Computed values

compound; symmetry; system; functional; remark; result
one Ni atom on free-standing graphene with a four-atom hole (one C and its three neighbours) whose 6 rim atoms each carry one H; -; where it lands, in a periodic sheet of 74 atoms; r2SCAN+rVV10; -; Φ (atom side) 4.24 eV
Rh(c-CCHCHCHCH)(CO)₂ adsorbate on the (211) facet of Rh; -; -; RPBE//rev-vdW-DF2; the same calculation in rev-vdW-DF2 missed its lab check; ΔE_form (ref. Rh(s), CH₄(g), H₂O(g), H₂(g)) 8.74 eV
one Na atom on free-standing intact monolayer h-BN under 2% biaxial tension; -; relaxed adsorption geometry; r2SCAN+rVV10; this method missed its lab check; out-of-plane distance from the centre plane of the sheet 3.66 Å
Ti(CH3)Cl2 adsorbed on Si/Ti-terminated C54-TiSi2(131) (axes a < b < c); -; -; rev-vdW-DF2; this method missed its lab check; ΔE_form (ref. Ti(s), CH₄(g), HCl(g), H₂(g)) -4.94 eV
near-interface Ge vacancy in a pseudomorphic Si₀.₇₅Ge₀.₂₅/Si(001) heterostructure; -; 3.4 Å deep in Si₀.₇₅Ge₀.₂₅ from interface 1, site coordinated by 2 Ge and 2 Si; TASK; "one site in one model; includes a wider rearrangement of the stack; the same calculation in HSE06 missed its lab check"; "effective correlation energy U_eff at charge state +1 -0.12 eV; effective correlation energy U_eff at charge state 0 0.69 eV; effective correlation energy U_eff at charge state -1 0.24 eV"
non-crystalline In–Ga–Zn oxide with [In]:[Ga]:[Zn] = 1:3:2; -; "Ga atom (bonded to 4 O; 3.94 Å from the defect) at an O vacancy holding one H (charge -1; as H on metal; the missing O was bonded to 1 In and 3 Ga; nearest metals Ga at 1.8 Å, Ga at 2.2 Å, In at 2.2 Å, Ga at 2.4 Å and Ga at 3.0 Å)"; DFT (r2SCAN); "such values missed their lab check; a learned potential made the glass; metals trap two of the electrons, and in HSE06 such forms are almost never as stable as charge +1; includes a lasting rearrangement of the glass"; "NQCC C_Q for Ga-71 -17.1 MHz; EFG asymmetry parameter η 0.56"
amorphous InGaZnO4 (cooled at 3 K/ps); -; O atom (bonded to 3 Ga at 1.90 to 1.92 Å), defect-free, quenched sample 2; DFT (r2SCAN); "such values missed their lab check; a learned potential made the glass"; "oxygen-17 quadrupolar coupling C_Q 6.29 MHz; EFG asymmetry parameter η 0.48"
gas-phase dissociative ionization e⁻ + ZrCpH → ZrCp + H⁺ + 2 e⁻; -; -; B2GP-PLYP-D3(BJ)//ωB97X-D3(BJ); "not checked against measurements; a ground state's spin is unsure"; thermochemical threshold E_th(0 K) 16.82 eV
the gas-phase dissociation WF2(NH2) → WF(NH2) + F; -; -; B2GP-PLYP-D3(BJ)//ωB97X-D3(BJ); "not checked against measurements; a ground state's spin is unsure"; bond dissociation energy at 0 K 5.77 eV
bare Mo(110); -; "tetrakis(dimethylamido)molybdenum adsorbed on a full inhibitor layer of bis(dimethylamino)dimethylsilane (bound by SiMe2(NMe2)2 → SiC6H17N2* + ½ H2; 2.0 per nm²), less one molecule per cell,, 1.54 nm² cell"; transition-state theory on r2SCAN+rVV10; "not checked against measurements; the inhibitors move aside, over an unknown barrier; with estimated vibrations"; "Arrhenius activation energy for molecular desorption (250 °C) 1.72 eV; base-10 logarithm of the Arrhenius A factor for non-dissociative desorption in s⁻¹ at 250 °C 22.3; log10 of the rate coefficient for molecular desorption in s⁻¹ at 150 °C 1.8; log10 of the rate coefficient for molecular desorption in s⁻¹ at 250 °C 5.7; log10 of the rate coefficient for molecular desorption in s⁻¹ at 350 °C 8.4"
perovskite LaLuO3; -; (001) film at +1% biaxial strain, space group P21/m, pseudocubic axes a ≤ b, single domain at 0 K and fixed strain; r2SCAN+rVV10 with PBEsol's Born charges and ε∞; not checked against measurements; "minimum eigenvalue of the total (electronic + ionic) dielectric tensor 25.8; second-largest principal static dielectric constant 31.0; ε_static (largest eigenvalue) 34.9"
bare Pt(111); -; one impact of a neutral 14.3 eV Xe atom, incident at 45° from the normal, on a line that passes 1.40 Å from Pt at the top and 1.12 Å from Pt at the top, slab at 0 K; r2SCAN molecular dynamics; "not checked against measurements; one trajectory, not a mean"; number of target bonds broken and not re-formed 0.00
4H-SiC(0001), with one H on each top Si atom; -; "etch step (*C)2SiF2 + HF(g) + H2O(g) → (*C)SiF3 + *CH + H2O(g) (HF breaking the Si-C back bond, with H2O as the proton's relay; once the site has reacted with 1 HF), 0.98 nm² cell"; transition-state theory on RPBE//r2SCAN+rVV10; "r2SCAN+rVV10 missed its lab check on barriers; on the hexagonally stacked one of this polytype's two terraces"; "decadic logarithm of the barrier-crossing rate constant in s⁻¹ from the adsorbed state at 25 °C -39.6; decadic logarithm of the barrier-crossing rate constant in s⁻¹ from the adsorbed state at 250 °C -18.3"
hydroxyl-terminated α-Al₂O₃(0001) (15.3 μ-OH/nm²); -; "band of the bend of OH bonded to two Al (the 3rd highest in wavenumber of 3 such; one mode per cell) at the reacting site before the step O-H* + MoOCl4 → O-MoOCl3* + HCl, lateral cell size 1.4 nm²"; r2SCAN+rVV10; "not checked against measurements; less sure, as it couples to atoms that were held"; infrared band strength per cell for out-of-plane polarisation 1.0 km/mol
SiCl₃OCH(CH₂N(CH₃)₂)(CH₃) adsorbed on the Ni termination of δ-Ni₂Si(100) (unit cell with b < a < c); -; -; detailed balance with unit sticking on optB88-vdW//rev-vdW-DF2; the same calculation in rev-vdW-DF2 missed its lab check on binding energies; "log10 k_des (s⁻¹) at 200 °C -0.5; log10 k_des (s⁻¹) at 300 °C 2.8; log10 k_des (s⁻¹) at 400 °C 5.1"
the gas-phase dissociation RuMeCl2 → RuMeCl + Cl; -; -; B2GP-PLYP-D3(BJ)//ωB97X-D3(BJ); "not checked against measurements; a ground state's spin is unsure"; bond dissociation energy at 0 K 3.64 eV
interstitial hydrogen near the Si₃N₄/Si(001) heterointerface; -; 7.2 Å into Si from interface 1, 2 Si bonds at q = +1, 1 Si bonds at q = -1; hybrid DFT (HSE06); "one site in one model; this method missed its lab check; includes rebonding"; offset ΔQ of the potential energy minima in the configuration coordinate diagram, +1/-1 4.5 amu^½ Å
intermediate of the gas-phase ligand exchange Pt(MeCp)(CH3)3 + Al(CH3)2Cl → Pt(MeCp)(CH3)2Cl + Al(CH3)3; -; S = 0, new bonds formed and old bonds not yet broken; ωB97M-V//ωB97X-D3(BJ); not checked against measurements; enthalpy relative to the separated reactants at 298 K 41.5 kJ mol⁻¹
antipolar Pbca-Hf₀.₅Zr₀.₅O₂ with 6.25% of the host cations replaced by aluminum and 1.56% of the oxygen sites left vacant to compensate; -; epitaxially strained to the (001) plane of the polar phase at +3% biaxial strain, in its own lowest-energy orientation, single Hf₁₅Zr₁₅Al₂O₆₃ SQS; DFT (r2SCAN); not checked against measurements; "short lattice constant of the pseudocubic cell 4.891 Å; second-longest pseudocubic lattice parameter 5.181 Å; largest of the three pseudocubic cell lengths 5.418 Å"
non-crystalline In–Ga–Zn oxide with [In]:[Ga]:[Zn] = 1:2:1; -; "O atom (bonded to 1 In and 3 Zn; 3.40 Å from the defect) at interstitial H (charge +1; as a hydroxyl; nearest metals Ga at 2.5 Å, Ga at 2.5 Å, In at 2.6 Å, Ga at 2.9 Å and Ga at 3.3 Å)"; DFT (r2SCAN); "such values missed their lab check; a learned potential made the glass"; "oxygen-17 quadrupolar coupling C_Q -2.53 MHz; EFG asymmetry parameter η 0.70"
CoSi2; Fm-3m; free-standing 0.71 nm thick (100) film, 5 atomic layers, both faces Si-terminated, with 7.1 F atoms/nm² adsorbed in an ordered layer on the top face; PBEsol on rescaled r2SCAN geometries; -; Fermi-level DOS normalized per conductor atom 0.432 states/(eV atom)
Si(100)-(2×1), with one H on each dimer atom; -; etch step (*Si)2(*SiH)SiF + HF(g) + NH3(g) → (*Si)(*SiH)SiF2 + *SiH + NH3(g) (HF breaking the Si-Si back bond, with NH3 as the proton's relay), 1.18 nm² cell; rev-vdW-DF2//r2SCAN+rVV10; not checked against measurements; "pre-reaction coadsorption energy of both molecules, negative when bound -0.97 eV; E_rxn, isolated reactants to isolated products -0.74 eV; reaction energy before product desorption, relative to the separated reactants -0.98 eV; desorption energy of the gaseous reaction product 0.25 eV"
2H-AlN; -; V_{N}–Hᵢ, charge -1, spin 1/2, about C1 symmetry, nucleus: N with 4 Al at 1.85 to 1.94 Å, 4.85 Å from the atom with the most spin; hybrid DFT (HSE06); -; "principal component of A(¹⁴N) with the smallest absolute value 14.6 MHz; principal component of A(¹⁴N) with the second-largest magnitude 14.7 MHz; ¹⁴N hyperfine A-tensor eigenvalue with the largest absolute value 19.1 MHz; core-polarization contribution to the ¹⁴N isotropic hyperfine coupling constant -1.13 MHz"
pair of neutral In and Hg atoms in vacuum; -; head-on impact, CM-frame energies, lowest electronic state obtained; scalar-relativistic PBE0; not checked against measurements; "closest-approach distance at 1000 eV 0.764 Å; closest-approach distance at 3000 eV 0.562 Å"